{"compound": "gas-phase ion-pair formation e⁻ + InMe(OEt) → In(OEt)⁺ + CH3⁻ + e⁻", "method": "CCSD(T)//ωB97X-D3(BJ)", "remark": "not checked against measurements", "thermochemical onset at 0 K [eV]": 8.88}
{"compound": "gas-phase dissociative electron attachment e⁻ + Fe(C2Me2)(CO)3 → Fe(C2Me2)(CO)2⁻ + CO", "system": "C2Me2: 2-butyne", "method": "ωB97M-V//ωB97X-D3(BJ)", "remark": "not checked against measurements; the double hybrid and the other functionals disagree; spin-contaminated", "thermochemical onset at 0 K [eV]": -0.24}
{"compound": "gas-phase negative ion formation via e⁻ + SbH₂F → SbH₂⁻ + F", "method": "r²SCAN-D4//ωB97X-D3(BJ)", "remark": "not checked against measurements", "thermochemical onset at 0 K [eV]": 3.01}
{"compound": "gas-phase dissociative ionization e⁻ + BH3(NMe3) → BH3⁺ + NMe3 + 2 e⁻", "method": "CCSD(T)//ωB97X-D3(BJ)", "remark": "not checked against measurements", "thermochemical onset at 0 K [eV]": 13.56}